When an O atom (bonded to 1 In and 2 Zn; 3.37 Å from the defect) at an O vacancy (charge +2; the missing O was bonded to 1 In and 2 Zn; nearest metals In at 2.3 Å, Zn at 2.5 Å, Zn at 2.8 Å, Ga at 3.2 Å and Ga at 3.4 Å) in amorphous InGaZnO4 of low density (4.75 g/cm³) is calculated with r2SCAN (remark: not checked against measurements; a learned potential made the glass; without the cell's charged background, about 0.2 eV higher per unit of positive charge; with the core hole its sign may differ), the initial-state oxygen 1s core-electron binding energy minus its mean value in the film without defects is 0.60 eV and the initial-state O 1s core-level binding energy shift relative to the same atom in the defect-free structure is 0.65 eV.